| Compound | Space group | Theory | Highest spin magnetic moment among all atomic sites [μ_B] |
|---|---|---|---|
| Pb$_{2}$Fe$_{2}$OS$_{2}$F$_{2}$ | I4/mmm, no. 139 | r2SCAN+rVV10 | 3.532 |